A vacancy on Al's site in α-Al2O3 (R-3c) (charge -3, no free-carrier scattering, 1e20 defects/cm³, averaged over directions) was studied in HSE06 (partly with r²SCAN force constants) + T-matrix and Boltzmann transport (remark: the same calculation in r2SCAN missed its lab check on dopants that give free carriers; the defect's scattering is probably a little low; the change in the bonds probably reaches beyond the atoms calculated; a lower structure may have been missed; this charge state may not be the stable one), where its 300 K lattice thermal conductivity with phonon MFPs boundary-limited to 20 nm equals 10.1 W/(m·K), its 300 K lattice thermal conductivity with phonon MFPs boundary-limited to 100 nm equals 15.8 W/(m·K) and its 300 K lattice thermal conductivity with phonon MFPs boundary-limited to 1000 nm equals 23.4 W/(m·K). the reaction Ru(EtCp)(dmpd)* → Ru(dmpd)* + (EtCp)* on Ru(0001) precovered with 5.0 H per nm² (1.59 nm² cell, dmpd: 2,4-dimethylpentadienyl) was studied in harmonic transition-state theory on optB88-vdW//rev-vdW-DF2 (remark: the same calculation in rev-vdW-DF2 missed its lab check on clean surfaces' barriers; the search may have missed a lower arrangement of the layer; DFT didn't follow the whole path; the saddle is mainly another motion than the bond's breaking; may be too fast, as any rise to the separated fragments isn't counted), where its base-10 logarithm of the forward reaction rate constant in s⁻¹ at 200 °C equals 2.2, its base-10 logarithm of the forward reaction rate constant in s⁻¹ at 300 °C equals 4.1 and its base-10 logarithm of the forward reaction rate constant in s⁻¹ at 400 °C equals 5.5. An O atom (bonded to 1 In, 1 Ga and 1 Zn at 1.81 to 2.16 Å) in InGaZnO<sub>4</sub> in a low-density amorphous state at 5.53 g/cm³ (defect-free quenched configuration #7) was studied in r2SCAN (remark: such values missed their lab check; a learned potential made the glass), where its ¹⁷O C_Q equals 5.44 MHz and its quadrupole asymmetry parameter η equals 0.42. Within PBEsol ΔSCF on r²SCAN+rVV10 geometries, a surface Si atom (bonded to O and 2 C, and to O of the adsorbate; 1.4 Å below the adsorbate-free surface's top heavy atom) beside reacted acetic acid (turned into C3H7O2 (with CH3 from the slab, on Si)) on α-cristobalite SiO2(101) with 2.4 OSiMe3 and 2.4 OH per nm² (coverage 0.61 per nm²) (remark: its lab check passed, but had no case like this; one of several forms of this termination; other products may be lower) is found to have a Si 2p3/2 core-level binding energy (CLBE, from the surface's pre-adsorption vacuum level, aligned to one measured peak) of 106.40 eV and a silicon 2p3/2 core-electron binding energy shift (ΔCEBE) from the same level in the substrate of -1.18 eV.